First-principles data

Ru₄Zr₅Hf [P4/mmm] by PET-OMAD-S (machine-learned potential) -> E_form -0.5 eV/atom
AuPd [C2/m], neutral Au-on-Pd antisite defect (Au_Pd), 36-atom cell by DFT-HSE06 (remark: doubtful: the average over energy may be far from the value at the Fermi level itself, and can even change the other way) -> density of states within about 0.4 eV of the Fermi energy 0.408 states/eV per atom
Nb3SnC [Cmcm] by DFT-r2SCAN -> density of states within about 0.4 eV of the Fermi energy 0.552 states/eV per atom
Nb₁₀Ta [C2/m] by r2SCAN+SOC -> density of states within about 0.4 eV of the Fermi energy 1.361 states/eV per atom
Cu₂Ca₂AsSb [P-6m2], neutral As vacancy (V_As), 24-atom cell, from the pure elements by MACE-MPA-0 (machine-learned potential) -> E_f 3.4 eV
Zr2N2Te [P63/mmc], (11-20) surface, 7.3 Å film by PET-OMAD-S (machine-learned potential) -> specific surface energy 1.2 J/m^2
Ag₈Y [I4/mmm] by DFT-PBEsol (remark: without LO-TO splitting) -> ω_max(Γ) 172 cm^-1
In₂ZnMg₆ [P-62m] by PET-OMat-S (machine-learned potential) (remark: without LO-TO splitting) -> ω_max(Γ) 237 cm^-1
Ga₅InPAs₅ [P2], Se atom occupying an As lattice site (Se_As) (site 3 of 3), 1 in 10 by DFT-HSE06 (remark: doubtful) -> substitutional energy 0.7 eV
Ru₃TiSc₂Si₃ [Amm2] by DFT-PBEsol -> lowest optical phonon frequency at Γ (imaginary shown as negative) 150.0 cm^-1
Cu₂PdSc₂ [I4/mmm] by PET-OMat-S (machine-learned potential) -> E_form -0.5 eV/atom
ZrLaSi [P4/nmm], (100)-oriented surface, 8.5 Å film by DFT-r2SCAN -> density of states within about 0.2 eV of the Fermi energy 0.982 states/eV per atom